With r2SCAN+rVV10 with HSE06 band edges, we obtain for cubic LaSb(100) on tetragonal BPO4(100) (remark: this method failed a lab check: a barrier's change between two metals on one substrate) a Schottky barrier height for electrons of 1.52 eV and a Schottky barrier height for holes of 8.12 eV.
With r2SCAN+rVV10, we obtain for hexagonal Er(10-10) deposited on hexagonal Al5C3N(0001) a shortest distance across the interface of 2.50 Å and an interface dipole potential step ΔV of 0.619 eV.